DFT results

Within rev-vdW-DF2//r2SCAN+rVV10, the reaction MoO2Cl2 → MoO2Cl* + Cl* at a full inhibitor layer of butylphosphonic acid (bound by BuPO3H2 → PC4H10O3* + ½ H2; 5.4 per nm²) on bare tungsten(110) (1.48 nm² surface unit cell) (remark: not checked against measurements; a product has no bond to the surface, and might desorb; includes a rearrangement of the surface; the inhibitors move aside, over an unknown barrier) is found to have a ΔE_rxn (separated reactants → adsorbed products) of -0.56 eV.
Within r2SCAN+rVV10//rev-vdW-DF2, the reaction AlH3Cl* + MoOCl3* → MoHOCl3* + AlH2Cl* on Mo(110) (remark: this method puts whole depositions too far uphill; a bond is so stretched that an adsorbate may be little more than its pieces) is found to have a reaction energy at infinite separation of the adsorbed species of 0.04 eV.
the decomposition of adsorbed Ta(NH3)F4 to adsorbed Ta(NH2)F4 and adsorbed H on the nitrogen-terminated (10-11) face of ε-TaN was studied in rev-vdW-DF2 (remark: this method puts whole depositions too far uphill), where its reaction energy at infinite separation of the adsorbed species equals -1.08 eV.
scission of surface-bound Rh(CH2CHCH2)3 into surface-bound Rh(CH2CHCH2)2 and CH2CHCH2 on Rh(111) was studied in optB88-vdW//rev-vdW-DF2 (remark: this method puts whole depositions too far uphill), where its reaction energy at infinite separation of the adsorbed species equals -2.47 eV.
Within optB88-vdW//rev-vdW-DF2, SiI3CH3* dissociation to CH3* + SiI3* on Si-terminated MoSi2(112) (tetragonal phase) (remark: not checked against measurements) is found to have a reaction energy at infinite separation of the adsorbed species of -1.24 eV.
Within ωB97M-V//r2SCAN+rVV10, the reaction O-Sn(NMe2)3* → O-SnH(NMe2)2* + MeN=CH2 (β-hydride elimination; following O-H* + Sn(NMe2)4 → O-Sn(NMe2)3* + HNMe2; the grafted Sn is bonded to one O of the surface) on α-cristobalite SiO2(101) with 4.9 single silanols per nm² (1.63 nm² cell) (remark: not checked against measurements; other bonds change too) is found to have a reaction energy with products at infinite separation of 1.36 eV, a ΔE_rxn (adsorbed products, before desorption) of 0.41 eV and an energy of desorption of the gaseous product of 0.95 eV.
Within rev-vdW-DF2, scission of surface-bound CHCHCHC into surface-bound CHCHC and CH on Ru(10-11) (remark: not checked against measurements) is found to have a reaction energy at infinite separation of the adsorbed species of -0.50 eV.
Within rev-vdW-DF2, the reaction CH3CH2CH* → CH3CH2C* + H* on Ir(211) (remark: not checked against measurements) is found to have a reaction energy at infinite separation of the adsorbed species of -0.58 eV.
the reaction AlCl* + H* → Al* + HCl* on Al/Sc-terminated Al3Sc(111) was studied in RPBE//rev-vdW-DF2 (remark: this method puts whole depositions too far uphill), where its reaction energy at infinite separation of the adsorbed species equals 1.85 eV.
Within RPBE//rev-vdW-DF2, the reaction HCN* → CH* + N* on Ni(111) (remark: not checked against measurements) is found to have a reaction energy at infinite separation of the adsorbed species of 0.07 eV.
the reaction CH3NCH* → CH3NC* + H* on Si/Ti-terminated C54-TiSi2(131) (axes a < b < c) was studied in r2SCAN+rVV10//rev-vdW-DF2 (remark: not checked against measurements), where its reaction energy at infinite separation of the adsorbed species equals 0.56 eV.
Within rev-vdW-DF2, the surface reaction AlH(CH3)2_ads → AlH(CH3)_ads + CH3_ads at the Al/Rh-terminated (110) surface of RhAl (remark: this method puts whole depositions too far uphill; a bond is so stretched that an adsorbate may be little more than its pieces) is found to have a reaction energy at infinite separation of the adsorbed species of -0.19 eV.
The reaction SnCl4(g) → SnCl3* + Cl* (dissociative adsorption; the two halves go to neighbouring atoms of two dimers in one row) at whichever two nearby dimer atoms give the lowest path (bare Ge and bare Ge) on clean Ge(001)-2x1 (surface cell area 2.56 nm²) was studied in RPBE//r2SCAN+rVV10 (remark: not checked against measurements), where its reaction energy ΔE, separated reactants → product equals -1.47 eV.
Within r2SCAN+rVV10, the reaction Si-H + HBr → Si-Br + H2 of one molecule with one Si-H bond in a-SiN:H ([H] = 20 at.%, cell composition Si44N62H26) (for a single site chosen for its low-energy transition state, bond length 1.47 Å, the Si under attack bound to 1 H and 3 N and the departing H to 1 Si) (remark: this method missed its lab check on reaction energies; the glass is a bond-switching model; the molecule splits at another bond first) is found to have a reaction energy ΔE (from the isolated molecule and bare glass, byproduct released as gas, negative if favorable) of -0.01 eV.
Within rev-vdW-DF2//r2SCAN+rVV10, the etch step (*N)SiF3 + PF5(g) → *N(PF4) + SiF4(g) (PF5 breaking the last Si-N back bond; once the site has reacted with 2 HF; the site also has a dative bond) on β-Si3N4 (0001) slab with 6.0 surface NH2 and 6.0 surface NH per square nanometer (surface unit cell of 1.50 nm²) (remark: not checked against measurements; other bonds change too; the by-product is still bonded; the reference surface relaxed to a lower form) is found to have an energy of reaction from the isolated reactants to the adsorbed products, without desorption of 0.04 eV and a ΔE_des of the gaseous product of -0.14 eV.
the reaction CCCC* → CCC* + C* on Al/Ir-terminated IrAl(110) was studied in optB88-vdW//rev-vdW-DF2 (remark: not checked against measurements), where its reaction energy at infinite separation of the adsorbed species equals 0.82 eV.
the elementary step Pt(CH3)(CO)* → Pt(CH3)* + CO* on Si-terminated PtSi(011) (b < a < c setting) was studied in rev-vdW-DF2 (remark: this method puts whole depositions too far uphill; a pose with a barely broken bond is lower), where its reaction energy at infinite separation of the adsorbed species equals 0.74 eV.
The etch step (*C)2SiH2 + H(g) → (*C)SiH3 + *C• (H• breaking the Si-C back bond, from the Si side; once the site has reacted with 1 H2) on SiC (4H polytype, (0001) surface, each top Si singly H-terminated) (0.98 nm² supercell) was studied in r2SCAN+rVV10 (remark: not checked against measurements; on the hexagonally stacked one of this polytype's two terraces; other bonds change too), where its ΔE (separated reactants → product) equals -0.35 eV.
Within r2SCAN+rVV10//rev-vdW-DF2, the surface reaction Hf(NH2)Cl2_ads → HfCl2_ads + NH2_ads at the Hf/N-terminated (100) surface of HfN (remark: this method puts whole depositions too far uphill; the program warned about an electronic state) is found to have a reaction energy at infinite separation of the adsorbed species of 0.49 eV.
Within HSE06-D3(BJ)//r2SCAN+rVV10 with a ωB97M-V cluster correction, the etch step (*Si)SiF3 + HF(g) + H2O(g) → *SiH + H2O(g) + SiF4(g) (HF breaking the last Si-Si back bond, with H2O as the proton's relay; once the site has reacted with 2 HF) on hydrogen-passivated Si0.5Ge0.5(100)-2×1 surface with a single H bonded to every dimer atom (Si center with initial d(Si–F) = 1.58, 1.59, 1.59 Å and d(Si–Si) = 2.33 Å, breaking the 2.33 Å bond, cell area 1.22 nm²) (remark: not checked against measurements; may include the relief of strain in an etched pit; one random arrangement of the alloy) is found to have a ΔE_rxn with reactants and products at infinite separation of -1.42 eV, a ΔE_rxn from isolated reactants to adsorbed products (before desorption) of -2.06 eV and a combined desorption energy of the two volatile products of 0.64 eV.
The reaction H2 → H* + H* on bare copper(100) (1.01 nm² surface unit cell) was studied in RPBE//r2SCAN+rVV10 (remark: not checked against measurements), where its ΔE_rxn (separated reactants → adsorbed products) equals -0.10 eV.
Within r2SCAN+rVV10, the reaction TiCl4 → TiCl4* (between the inhibitors) at a full inhibitor layer of acetylacetone (enol) (bound by Hacac → C5H7O2* + ½ H2; 3.4 per nm²), less one molecule per cell, on bare TiN(100) (1.78 nm² cell) (remark: not checked against measurements) is found to have a ΔE_rxn (separated reactants → adsorbed products) of -2.13 eV.
dissociation of adsorbed CH3CHCHC into CH3CCHC* and H* on Al-terminated θ-CuAl2(001) was studied in RPBE//rev-vdW-DF2 (remark: not checked against measurements; the surface itself rearranges), where its reaction energy at infinite separation of the adsorbed species equals 0.42 eV.